Simulation summary

CrZr3Si4C8 (P1) by PBEsol+DMFT → largest lasting moment of a d shell in the paramagnet 0.589 μB, largest instantaneous moment of a d shell 1.976 μB, mass enhancement of the quasiparticles 1.259
inverse Heusler Fe2CoSi (F-43m), +1% biaxial strain in the (001) plane by DFT-r2SCAN → volume 10.9 Å³/atom